Simulation summary

[r2SCAN with semicore states] amorphous form of InGaZnO4, Zn atom (bonded to 4 O at 1.87 to 2.14 Å), defect-free, quenched sample 3 (remark: such values missed their lab check; a learned potential made the glass): ⁶⁷Zn quadrupole coupling constant (C_Q) = -25.5 MHz